1. Hf$_{4}$SiC$_{2}$ [Cmcm]: DFT-r2SCAN resistivity–mean free path product 19.4 10⁻¹⁶ Ω m², ρλ along the best axis 13.2 10⁻¹⁶ Ω m², worst-axis ρλ product 29.5 10⁻¹⁶ Ω m², current spin polarization (I$_{maj}$ − I$_{min}$)/(I$_{maj}$ + I$_{min}$) 0.00 %